Calculated properties

At the OFR2 level, orthorhombic PbSnSi (Imm2) (remark: doubtful: it includes the strain energy of another functional's geometry) shows a ΔE$_{f}$ of 0.27 eV/atom.

According to rSCAN, trigonal V$_{2}$NbSiC$_{4}$ (P3m1) (remark: doubtful: it includes the strain energy of another functional's geometry) has a ΔE$_{f}$ of -0.04 eV/atom.